DFT results

According to DFT-PBE, ordered Sr2Mo0.5W0.5CrO6 (space group I4/mmm) (remark: not the ground state; doubtful: it includes the strain energy of another functional's geometry) has a formation enthalpy of -2.6 eV per atom.

According to DFT-PBEsol, LaBa2TaO6 (space group C2/m) has a formation enthalpy of -3.2 eV per atom.

According to DFT (LDA), LaScAs2O8 (space group I-4m2) (remark: doubtful: it includes the strain energy of another functional's geometry) has a formation enthalpy of -2.5 eV per atom.

At the RPBE level, ordered Sn0.5Ge0.5O2 (space group P2_1/c) (remark: doubtful: it includes the strain energy of another functional's geometry) shows a formation enthalpy of -1.4 eV per atom.

At the DFT (r2SCAN) level, TaNb2MoAl12 (space group Pmmm) shows a formation enthalpy of -0.4 eV per atom.

According to DFT-PBE, zinc-blende Si0.5Ge0.5 has a formation enthalpy of 0.0 eV per atom.

According to DFT-PBE, CoAuAl3 (space group P3m1) (remark: doubtful: it includes the strain energy of another functional's geometry) has a formation enthalpy of -0.5 eV per atom.

According to DFT (LDA), AlNbO4 (aluminum niobate) (space group P2_1) (remark: doubtful: it includes the strain energy of another functional's geometry) has a formation enthalpy of -3.1 eV per atom.

At the DFT-PBEsol level, Zr3NbMoWN6 (space group Cm) shows a formation enthalpy of -1.2 eV per atom.

At the DFT-PBEsol level, K6MnCl8 (space group Fm-3m) shows a formation enthalpy of -1.8 eV per atom.

At the PET-OMat-S (machine-learned potential) level, CaMg (space group R-3m) shows a formation enthalpy of 0.1 eV per atom.

According to DFT (LDA), a free-standing 2D crystal of GeBi2Te4 (space group R-3m) (1-layer) (remark: doubtful: it includes the strain energy of another functional's geometry) has a formation enthalpy of -0.1 eV per atom.

At the DFT-PBEsol level, weberite-type Na2NiAlF7 shows a formation enthalpy of -2.8 eV per atom.

At the DFT-PBEsol level, VGe2 (vanadium digermanide) (space group P6_222) shows a formation enthalpy of -0.3 eV per atom.

At the LAK level, a free-standing 2D crystal of Mo2WTe6 (remark: doubtful: it includes the strain energy of another functional's geometry) shows a formation enthalpy of -0.1 eV per atom.

According to DFT-PBEsol, TaNbO5 (space group P2_1/m) has a formation enthalpy of -2.8 eV per atom.

At the DFT-PBEsol level, SnPbGe2Si2 (space group Cm) shows a formation enthalpy of 0.2 eV per atom.

At the SevenNet-l3i5 (machine-learned potential) level, MgZnCdO3 (space group Cm) shows a formation enthalpy of -1.7 eV per atom.

At the DFT (r2SCAN) level, ordered Hf0.5Zr0.5Si0.5Ge0.5O4 (space group P2) shows a formation enthalpy of -2.9 eV per atom.

According to MACE-MPA-0 (machine-learned potential), IrCuAl4 (space group I422) has a formation enthalpy of -0.5 eV per atom.

At the DFT (LDA) level, CoNiSi2 (space group P2_1) (remark: doubtful: it includes the strain energy of another functional's geometry) shows a formation enthalpy of -0.6 eV per atom.

At the MACE-MPA-0 (machine-learned potential) level, 4Hb-tantalum diselenide (remark: doubtful: it includes the strain energy of another functional's geometry) shows a formation enthalpy of -0.8 eV per atom.

According to DFT (LDA), MgTaNbO6 (space group P-421m) (remark: doubtful: it includes the strain energy of another functional's geometry) has a formation enthalpy of -3.2 eV per atom.

According to PBE+D3(BJ), CdGeI4 (space group Pm) has a formation enthalpy of -0.8 eV per atom.

According to DFT-PBE, CdZnTe2 (space group P3m1) has a formation enthalpy of -0.4 eV per atom.

According to DFT (LDA), AuHg3S2 (space group Pmma) (remark: doubtful: it includes the strain energy of another functional's geometry) has a formation enthalpy of 0.0 eV per atom.

At the DFT (r2SCAN) level, monoclinic hafnium oxide (remark: doubtful: it includes the strain energy of another functional's geometry) shows a formation enthalpy of -3.8 eV per atom. In the lab, it shows a formation enthalpy of -1144.7 kJ/mol (monoclinic, 298 K).

At the DFT-PBE level, Al4P3N (space group P-43m) shows a formation enthalpy of -0.7 eV per atom.

According to PET-MAD-S 1.6 (machine-learned potential), Mo2WAl (space group Imm2) has a formation enthalpy of -0.1 eV per atom.

At the MACE-MPA-0 (machine-learned potential) level, La4Mn2FeCoSn4 (space group I-42m) shows a formation enthalpy of -0.4 eV per atom.

At the PW91 level, Ta3Ge2Si4 (space group C2) (remark: doubtful: it includes the strain energy of another functional's geometry) shows a formation enthalpy of -0.3 eV per atom.

According to DFT (r2SCAN), BaThTe4 (space group C2/m) has a formation enthalpy of -1.5 eV per atom.